At the HSE06 with spin–orbit coupling level, conduction electrons in rhombohedral lithium niobium oxide (Li₇NbO₆) (R3, no. 146) shows a Seebeck coefficient α for a doping density of 1e+18/cm³ at 900 K of -864 μV/K, a Seebeck coefficient α for a doping density of 1e+19/cm³ at 900 K of -665 μV/K, a Seebeck coefficient α for a doping density of 1e+20/cm³ at 900 K of -467 μV/K and a Seebeck coefficient α for a doping density of 1e+21/cm³ at 900 K of -268 μV/K.
According to HSE06, conduction electrons in rhombohedral sodium samarium sulfide (NaSmS₂) (R3̄m, no. 166) has a Seebeck coefficient α for a doping density of 1e+18/cm³ at 900 K of -672 μV/K, a Seebeck coefficient α for a doping density of 1e+19/cm³ at 900 K of -474 μV/K, a Seebeck coefficient α for a doping density of 1e+20/cm³ at 900 K of -280 μV/K and a Seebeck coefficient α for a doping density of 1e+21/cm³ at 900 K of -114 μV/K.
At the HSE06 with spin–orbit coupling level, conduction electrons in orthorhombic K₂SiP₂ (Ibam, no. 72) shows a Seebeck coefficient α for a doping density of 1e+18/cm³ at 900 K of -678 μV/K, a Seebeck coefficient α for a doping density of 1e+19/cm³ at 900 K of -480 μV/K, a Seebeck coefficient α for a doping density of 1e+20/cm³ at 900 K of -286 μV/K and a Seebeck coefficient α for a doping density of 1e+21/cm³ at 900 K of -129 μV/K.
According to r2SCAN with spin–orbit coupling, conduction electrons in monoclinic Ge₂SeS₃ (Cm, no. 8) has a Seebeck coefficient α for a doping density of 1e+18/cm³ at 900 K of -580 μV/K, a Seebeck coefficient α for a doping density of 1e+19/cm³ at 900 K of -384 μV/K, a Seebeck coefficient α for a doping density of 1e+20/cm³ at 900 K of -199 μV/K and a Seebeck coefficient α for a doping density of 1e+21/cm³ at 900 K of -91 μV/K.
According to r2SCAN with spin–orbit coupling, conduction electrons in CaGeO₃ wollastonite (P1̄, no. 2) has a Seebeck coefficient α for a doping density of 1e+18/cm³ at 900 K of -538 μV/K, a Seebeck coefficient α for a doping density of 1e+19/cm³ at 900 K of -342 μV/K and a Seebeck coefficient α for a doping density of 1e+20/cm³ at 900 K of -160 μV/K.
At the r2SCAN with spin–orbit coupling level, conduction electrons in tetragonal barium calcium bismuth arsenide (BaCa₂BiAs) (P4mm, no. 99) shows a Seebeck coefficient α for a doping density of 1e+18/cm³ at 900 K of -597 μV/K, a Seebeck coefficient α for a doping density of 1e+19/cm³ at 900 K of -403 μV/K, a Seebeck coefficient α for a doping density of 1e+20/cm³ at 900 K of -232 μV/K and a Seebeck coefficient α for a doping density of 1e+21/cm³ at 900 K of -115 μV/K.
At the r2SCAN with spin–orbit coupling level, conduction electrons in orthorhombic TlBF₄ (Pnma, no. 62) shows a Seebeck coefficient α for a doping density of 1e+18/cm³ at 900 K of -703 μV/K, a Seebeck coefficient α for a doping density of 1e+19/cm³ at 900 K of -505 μV/K, a Seebeck coefficient α for a doping density of 1e+20/cm³ at 900 K of -309 μV/K and a Seebeck coefficient α for a doping density of 1e+21/cm³ at 900 K of -129 μV/K.
According to r2SCAN with spin–orbit coupling, hole-type charge carriers in InVO₄-I has a Seebeck coefficient α for a doping density of 1e+18/cm³ at 900 K of 819 μV/K, a Seebeck coefficient α for a doping density of 1e+19/cm³ at 900 K of 621 μV/K, a Seebeck coefficient α for a doping density of 1e+20/cm³ at 900 K of 423 μV/K and a Seebeck coefficient α for a doping density of 1e+21/cm³ at 900 K of 231 μV/K.
At the HSE06 with spin–orbit coupling level, electrons in LaSb3O9 (Cmcm) shows a Seebeck coefficient α for a doping density of 1e+18/cm³ at 900 K of -508 μV/K, a Seebeck coefficient α for a doping density of 1e+19/cm³ at 900 K of -312 μV/K and a Seebeck coefficient α for a doping density of 1e+20/cm³ at 900 K of -137 μV/K.
At the HSE06 with spin–orbit coupling level, conduction electrons in tetragonal LaBiOS₂ shows a Seebeck coefficient α for a doping density of 1e+18/cm³ at 900 K of -218 μV/K, a Seebeck coefficient α for a doping density of 1e+19/cm³ at 900 K of -357 μV/K, a Seebeck coefficient α for a doping density of 1e+20/cm³ at 900 K of -182 μV/K and a Seebeck coefficient α for a doping density of 1e+21/cm³ at 900 K of -53 μV/K.
At the r2SCAN with spin–orbit coupling level, hole-type charge carriers in cubic RbPbCl₃ shows a Seebeck coefficient α for a doping density of 1e+18/cm³ at 900 K of 420 μV/K, a Seebeck coefficient α for a doping density of 1e+19/cm³ at 900 K of 231 μV/K and a Seebeck coefficient α for a doping density of 1e+20/cm³ at 900 K of 94 μV/K.
According to HSE06 with spin–orbit coupling, hole-type charge carriers in tetragonal sodium platinum hydride (Na₂PtH₄) (I4/mmm, no. 139) has a Seebeck coefficient α for a doping density of 1e+18/cm³ at 900 K of 809 μV/K, a Seebeck coefficient α for a doping density of 1e+19/cm³ at 900 K of 611 μV/K, a Seebeck coefficient α for a doping density of 1e+20/cm³ at 900 K of 413 μV/K and a Seebeck coefficient α for a doping density of 1e+21/cm³ at 900 K of 214 μV/K.